Calculated properties

Al replacing In, plus added F, near the interface of an amorphous HfO2 layer on amorphous In2O3, z = 3.0 Å into amorphous In2O3, with z = 0 at interface 1
functional: HISS
remark: one site in one model; shallow levels aren't counted; includes a wider rearrangement of the stack
stable charge state at the a-In2O3 VBM: 1 e
stable charge state at the CBM of amorphous In2O3: -1 e